(110) L12 Pt$_3$Y surface, outermost layer half a layer of Pt, subsurface YPt; DFT (r2SCAN); tensile surface stress averaged over directions 1.3 N/m
Sr$_{0.333}$Ca$_{2.667}$SiO [Pnma, orthorhombic], substitutionally disordered alloy; r²SCAN+rVV10 (remark: The cell didn't keep the structure that is given, since the atoms of one kind of site moved 0.18 Å together, so its values are those of a distorted form); formation energy -1.65 eV/atom
BaVO3 [P1], neutral Ba vacancy, site 1a at 0.33 0.33 0.79, Ba-rich; r²SCAN+U; formation energy 5.42 eV
orthorhombic perovskite sodium magnesium hydride, $\mathrm{V_{Mg}}^{0}$, Mg-rich conditions; DFT (r2SCAN); change of net moment 0.0 μB
(010) Ta$_3$O$_7$F surface [Cmmm, orthorhombic], outermost layer O, subsurface Ta, from the bulk band edges; hybrid DFT (HSE06); ionization energy 7.01 eV
Pb(OH)I (lead hydroxide iodide) [Pnma, orthorhombic], $\mathrm{V_{I}}$, atomic chemical potentials pinned by the products of host decomposition; r²SCAN with HSE06 band edges; formation energy with Fermi level at valence band top (charge +1) -1.33 eV; formation energy with Fermi level at valence band top (charge 0) 1.54 eV; formation energy with Fermi level at valence band top (charge -1) 4.66 eV
C49 hafnium digermanide, dilute-limit Ga incorporation; DFT (r2SCAN) (remark: it replaces Ge); heat of solution at saturation -0.12 eV; change of volume -1.8 Å³ per solute atom
B-Ta2O5 [C2/c], N on O's site, site 8f at 0.11 0.45 0.97; r²SCAN with HSE06 band edges; zero phonon line (electron capture at charge 0) 2.75 eV; relaxation energy (electron capture at charge 0) 1.05 eV; mean phonon energy (electron capture at charge 0) 60 meV; lower bound on the Huang Rhys factor (electron capture at charge 0) 17.6; classical barrier to nonradiative capture (electron capture at charge 0) 0.69 eV; emission peak if radiative (electron capture at charge 0) 1.70 eV
SnRuLi$_2$N [P4/mmm, tetragonal]; DFT (r2SCAN); formation energy -0.34 eV/atom
WC-type molybdenum mononitride, dilute-limit Ni incorporation; DFT (r2SCAN) (remark: it replaces Mo; with a chemical potential of 0.0 eV for the replaced atom); heat of solution from its element 0.38 eV
GaInAg$_2$Se$_4$ [I-4, tetragonal], $\mathrm{V_{Ag}}$, Wyckoff position 2c at (0, 0.5, 0.25), growth conditions giving the defect its lowest formation energy; r²SCAN+rVV10 with HSE06 band edges; formation energy with Fermi level in mid gap 0.18 eV
BaMgF4 [Cmcm], (100) surface, ending in BaMgF4 over BaMgF4, from the bulk band edges; DFT (r2SCAN); ionization energy 7.29 eV